First-principles data

1. KBaP in F-43m: PBEsol mean atomic volume 35.8 A^3/atom